CuHgF5 [P-1], neutral Hg vacancy, 28-atom cell
functional: GGA-PBEsol
average outward displacement of the defect's nearest neighbors: 0.157 Å
maximum host-atom displacement Δr_max: 0.421 Å

TiCoSi [P4/nmm], neutral Co vacancy, 24-atom cell
functional: r²SCAN
average outward displacement of the defect's nearest neighbors: -0.031 Å
maximum host-atom displacement Δr_max: 0.125 Å

Ta2W3Mo2 [C2/m], neutral Va_W center (next to 2 Mo, 4 Ta and 2 W), cell size N_atoms = 28
functional: r²SCAN
average outward displacement of the defect's nearest neighbors: -0.051 Å
maximum host-atom displacement Δr_max: 0.077 Å

ordered In0.625Al0.375As [Pm], neutral In_As center (site 3 of 8), cell size N_atoms = 32
functional: r²SCAN
average outward displacement of the defect's nearest neighbors: 0.130 Å
maximum host-atom displacement Δr_max: 0.249 Å

ScPt5Si [P4/mmm], neutral Pt_Si center, cell size N_atoms = 28
functional: r²SCAN
average outward displacement of the defect's nearest neighbors: 0.102 Å
maximum host-atom displacement Δr_max: 0.107 Å

ordered In0.75Al0.25P0.75As0.25 [Cm], neutral In_Al center (next to 3 As and 1 P), cell size N_atoms = 32
functional: r²SCAN
average outward displacement of the defect's nearest neighbors: 0.131 Å
maximum host-atom displacement Δr_max: 0.148 Å

Co3Ni5 [P2/m], neutral Co_Ni center (site 1 of 3), cell size N_atoms = 32
functional: r²SCAN
average outward displacement of the defect's nearest neighbors: 0.001 Å
maximum host-atom displacement Δr_max: 0.019 Å

Pt2CuGa3 [R-3c], neutral Va_Pt center, cell size N_atoms = 24
functional: r²SCAN
average outward displacement of the defect's nearest neighbors: -0.082 Å
maximum host-atom displacement Δr_max: 0.111 Å